First-principles data

crystal; space group; theory; remark; CaPbHgO2Cl2–CaSnHgO2Cl2 mixing energy (Cm endmembers as reference) [meV per atom]
Ca3Cl6Hg3O6PbSn2; Cm, no. 8; WC; doubtful: it includes the strain energy of another functional's geometry; -2.496